Calculated properties

Calculations on the rutile-type silicon dioxide(001) surface (film 5.4 angstroms in thickness) with r2SCAN yield an electron affinity of 3.26 eV. In the lab, SiO2 (amorphous) shows an electron affinity of 0.9 eV (300 K, approximate).
Calculations on a (10-11) slab of BaCd2Sb2 (roughly 7 angstroms thick, using the ordered phase's crystallographic axes, outermost barium atoms replaced by strontium) with PBEsol yield an electron affinity of 3.53 eV.
Calculations on the In2GaP3(100) surface (space group I-4m2, #119) (film 8.2 angstroms in thickness) with HSE06@PBE yield a calculated smallest direct gap of 1.903 eV.
With PBEsol, we obtain for RhCuAl6 (space group P4/mmm, #123) (remark: doubtful) a density of states within about 0.4 eV of the Fermi level of 0.401 states/eV per atom.